First-principles data

According to DFT-HSE06, interstitial O in a non-crystalline In-Ga-Zn mixed oxide (In:Ga:Zn = 1:3:6 by moles of metal) (averaged over sites) (remark: a learned potential made the glass; not checked against measurements, and a related check on crystals missed) has a trap level E_t − E_v (0/2-) of 1.45 eV.

At the r2SCAN+rVV10//rev-vdW-DF2 level, adsorbed CH3CH2CH2CH on Pt(111) (remark: the same calculation in rev-vdW-DF2 missed its lab check) shows a formation energy referenced to gas-phase CH4 and H2 of 2.35 eV.

According to DFT-PBEsol, SrTiO3 (perovskite, 8 f.u. cell, 1 Al in place of Ti, 1 F in place of O) (stress-free P1 cell, most stable ordering found, pseudocubic frame with a ≤ b ≤ c) (remark: not checked against measurements; its symmetry isn't settled) has a length of lattice vector a of 3.865 Å, a unit cell parameter b of 3.878 Å, a lattice parameter c of 3.903 Å, a volume per formula unit of 58.49 Å^3, an average bond angle at the anions bridging octahedra of 171.8 deg and a largest cell-angle deviation Δθ_max from 90° of 0.1 deg.

According to r2SCAN+rVV10//rev-vdW-DF2, SiFI3(a) → SiFI2(a) + I(a) on the Si-terminated (111) face of NiSi2 (remark: the same calculation in rev-vdW-DF2 missed its lab check; the saddle is mainly another motion than the bond's breaking) has an activation energy from the adsorbed reactant of 0.31 eV and a transition-state energy referenced to the vapour-phase reactant of -0.37 eV.

According to vdW-DF2, SiMe3(OMe) adsorbed on bare θ-TaN(0001), ending in Ta (coverage 1.12 per nm², intact) (remark: the surface is metastable, as it has a lower form; at best metastable, as a reacted form is lower in r2SCAN+rVV10) has a d_min(O_ads-Ta_surf) of 2.49 Å.

At the DFT-r2SCAN level, As on Ge's site next to interstitial H in rutile GeO2 (P42/mnm) (charge 0) shows a Bader effective charge of an individual O atom at a distance of 4.5 Å from the defect center of -1.30 e and a Bader effective charge of an individual Ge atom at a distance of 5.8 Å from the defect center of 2.58 e.

According to rev-vdW-DF2, CH2 on Si-precovered (16.1 nm⁻²), Si-terminated CoSi2(111) (1.12 nm² surface supercell) has a Bader charge on the adsorbate (net) of -1.07 e, an adsorbate-induced work function change of -0.40 eV and an ω_max of the adsorbate (harmonic) of 3012 cm⁻¹.

At the B3LYP-D4/C-PCM level, the fourth intermediate in the aqueous cleavage of the Si-O bond of Si(NHSiH3)2(OH)-OSiH3 (a cluster model of silicon oxynitride) by acid hydrolysis with H3O⁺ (3 further explicit waters, etchant at 1 mol/L, associative path; at this point: adduct) shows a Si-O bond distance (bond to the leaving group) of 1.896 Å.